H interstitial close to the Si(001)/SiO2 interface, 0.4 Å into the amorphous SiO2 from interface 1, bonded to 1 O at charge +1, bonded to 1 Si at charge -1
functional: HSE06
remark: one site in one model; shallow levels aren't counted
thermodynamically stable charge state with the Fermi level at the Si valence band maximum: 1 e
q(EF = EC), Si: -1 e

amorphous Ga-Zn oxide (Ga:Zn = 2:1), O atom (neighbours Ga at 1.84 Å (which has 4 O), Ga at 1.88 Å (4 O), Ga at 1.92 Å (5 O); 1.85 Å from the defect) at an O vacancy (charge +2; the missing O was bonded to 2 Ga and 1 Zn; nearest metals Ga at 1.9 Å, Ga at 2.2 Å, Zn at 2.5 Å, Ga at 3.4 Å and Ga at 3.5 Å)
functional: r2SCAN with a full core hole
remark: such values missed their lab check; a learned potential made the glass
defect-induced shift of the same atom's O K-edge onset: 0.34 eV
O K-edge absorption centroid shift relative to the same atom without the defect: -0.12 eV

a-InGaZnO (In:Ga:Zn = 2:3:1), O atom (bonded to 1 In, 1 Ga and 1 Zn; 1.54 Å from the defect) at interstitial H (charge -1; as a hydroxyl; nearest metals Zn at 2.3 Å, Zn at 2.4 Å, In at 2.6 Å, Ga at 2.6 Å and Ga at 2.7 Å)
functional: r2SCAN
remark: such values missed their lab check; a learned potential made the glass; metals trap two of the electrons, and in HSE06 such forms are almost never as stable as charge +1; includes a lasting rearrangement of the glass
¹⁷O quadrupole coupling C_Q (eQV_zz/h): -3.69 MHz
asymmetry ηQ of the quadrupole coupling tensor: 0.82

copper (space group Fm-3m), (100) cleavage through a layer of substitutional Ir on Cu sites, 3.92 Ir per nm² or 1 per 4 primitive cells of the plane, neutral cell, cut between atomic planes 1.79 Å apart
functional: RPBE on rescaled r2SCAN geometries
remark: not checked against measurements
relaxed work of separation W_sep (both surfaces combined): 2.87 J m⁻²

tetragonal (P42/nmc) ZrO2 with Al on 12.5% of the cation sites and Mo on 6.25% of the cation sites, stress-free, one quasi-random Zr26Al4Mo2O64 cell
functional: PBEsol
remark: the same calculation in r2SCAN+rVV10 missed its lab check; the monoclinic phase is strongly distorted; the tetragonal cell is distorted, and is tetragonal only on average
energy difference from the monoclinic phase, E − E_monoclinic: 6.8 meV per formula unit

beta-silicon nitride, Mg_Si–Si_N, on the N site with 3 Si neighbours at a mean 1.73 Å, net spin 0 μB at charge +1 and 1 μB at charge 0
functional: HISS
total mass-weighted distortion ΔQ (+1/0): 2.21 amu^½ Å
maximum displacement of any atom between the q = +1 and q = 0 geometries: 0.27 angstrom

clean Mo(110) surface, C atom (in C10H9Ni; bonded to H and 2 C, and to 3 Mo of the surface) of reacted NiCp2 (split into C10H9Ni (on Mo) and H (on Mo)), coverage 0.89 per nm²
functional: r2SCAN ΔSCF on r2SCAN+rVV10 geometries
remark: its lab check passed, but had no case like this; other products may be lower
C 1s core-level binding energy (CLBE, Fermi-level reference, aligned to one measured peak): 284.46 eV

gallium arsenide (space group F-43m), V_As at the As core of the vacancy-type Frank partial, Burgers vector 1/3⟨111⟩, line along ⟨110⟩, fault plane (111), lowest core structure found, one defect per 16.0 Å of line
functional: HSE06 on r2SCAN geometries
remark: not checked against measurements; includes the potential of a charged line, which depends on the cell
charge transition level ε(+1/0) at the dislocation core, relative to the bulk VBM: 0.76 eV
charge transition level ε(0/-1) at the dislocation core, relative to the bulk VBM: 0.92 eV